First-principles data

cubic PZO, relaxed from Pmmm / LAK / computed band gap: 3.03 eV